Calculated properties

## Pb₂Ti₃O₈ (C2/m, No. 12)
MACE-MPA-0 (machine-learned potential) results
lowest optical phonon at the zone centre (negative if imaginary): 38.42 cm⁻¹

## CaPd₂In₇ (I4/mmm, No. 139), neutral vacant palladium site, 30-atom cell, from the pure elements
HSE06 results
remark: doubtful: it includes the strain energy of another functional's geometry
defect formation energy: 2.11 eV

## CaNi4Ge6 (I-42m), (100) surface, 9.4 Å film
r2SCAN+SOC results
work function: 4.46 eV

## Rb₂PuCl₆ (P3̄m1, No. 164), (101̄0) face, 6.3 Å film
HLE16 results
electron affinity: 7.18 eV

## brannerite UTi₂O₆, (110) face, 3.4 Å film
PBEsol results
net moment: 0.22 μB per atom

## L21 FeCo₂Ge, nickel substitutional on iron, 25% Ni
r2SCAN results
density of states within about 0.4 eV of the Fermi level: 0.439 states/eV per atom
spin polarisation near the Fermi level: -28.89 %
net spin moment of the cell: 21.64 μB
largest spin moment on one atom: 3.129 μB

## Sc3As2Se (Immm), (100) surface, 7.6 Å film
optB88-vdW results
work function: 3.63 eV

## In₆AlSb₇ (Cm, No. 8), tin substitutional on indium (site 4 of 6), 1 in 18
BEEF-vdW results
remark: doubtful: it includes the strain energy of another functional's geometry
substitution energy: 0.52 eV